Simulation summary

hexagonal GaN, Mg-In pair (MgGa–InGa), charge state 0, total spin 1/2, approximate point group C1; DD-PBE0 on HSE06 geometries (remark: may not be the lowest state of this charge; the cell is far too small for this state; sensitive to the k-mesh); total spin-up minus spin-down population of the Ga atoms: -0.06 electrons; total spin-up minus spin-down population of the In atoms: 0.00 electrons; total spin-up minus spin-down population of the Mg atoms: 0.00 electrons; total spin-up minus spin-down population of the N atoms: 1.05 electrons
beta-Ga2O3 (C2/m), Sn on Ga's site next to interstitial O, charge 0, spin 1/2, on the Ga site with 6 O at a mean 2.00 Å, about C1 symmetry; DD-PBE0 on HSE06 geometries (remark: this charge is never the stable one); total spin-up minus spin-down population of the Ga atoms: -0.02 electrons; total spin-up minus spin-down population of the O atoms: 1.03 electrons; total spin-up minus spin-down population of the Sn atoms: -0.01 electrons